formula & case & functional & remark & result \\
\hline
dissociation of adsorbed Ir(CH$_2$CHCH$_2$) into adsorbed Ir and CH$_2$CHCH$_2$ on the Si-terminated (011) surface of IrSi (lattice parameters b < a < c) & - & r2SCAN+rVV10//rev-vdW-DF2 & the same calculation in rev-vdW-DF2 missed its lab check; the surface itself rearranges; the barrier may be far too high, as the path may not begin at the reactant's lowest pose & activation barrier relative to the adsorbed reactant 1.80 eV \\
the aqueous cleavage of the Ge-Si bond of GeH2(SiH3)-SiH3 (a cluster model of SiGe) by F⁻ & 3 further explicit waters, etchant at 1 mol/L, direct path with no adduct & LC-ωPBE-D3(BJ)/SMD//B3LYP-D4 & this method missed its lab check; the change with temperature is unreliable; ωB97M-V's barriers for Ge and SiGe are far above those from measured etch rates & log₁₀(k$_{TST}$/s⁻¹) per bond (80 °C, [etchant] = 1 M) -16.3 \\